{"formula": "EuMgBi2", "sg": "Fmmm", "xc": "r2SCAN", "net magnetic moment μ [μB per atom]": 1.7}
{"formula": "chalcopyrite CdGeAs2", "sg": "I-42d", "case": "Ga substituting for Cd, 1 in 8", "xc": "PBEsol", "ΔE_sub [eV]": 0.1}
{"formula": "ZnGeWO6", "sg": "P-31c", "xc": "evGW0@r²SCAN", "calculated band gap E_g [eV]": 4.0}
{"formula": "TlCuSe", "sg": "P4/nmm", "case": "sheet, 2 layers", "xc": "r²SCAN+rVV10", "E_vac − E_CBM [eV]": 2.7}
{"formula": "scandium gallium nitride Sc6Ga2N", "sg": "Fm-3m", "xc": "r2SCAN", "atomic volume [Å³/atom]": 19}
{"formula": "calcium scandium copper germanide CaScCu2Ge2", "sg": "P-3m1", "case": "neutral Cu antisite on the Sc site, 24-atom supercell, referenced to the pure elements", "xc": "PET-MAD-S 1.6 (machine-learned potential)", "energy of formation [eV]": 2.9}
{"formula": "ordered GaAs0.125Sb0.875", "sg": "Amm2", "case": "neutral Sb monovacancy (site 2 of 4), calculated in a cell of 32 atoms", "xc": "r2SCAN", "average outward movement of the atoms coordinating the defect site [angstrom]": -0.311, "maximum host-atom displacement Δr_max [angstrom]": 0.894}
{"formula": "ScPS4", "case": "neutral S monovacancy (site 2 of 4) in a sheet, calculated in a cell of 36 atoms", "xc": "HSE06", "thickness between the outermost atoms [angstrom]": 5.021, "average outward movement of the atoms coordinating the defect site [angstrom]": -0.238, "maximum host-atom displacement Δr_max [angstrom]": 0.626}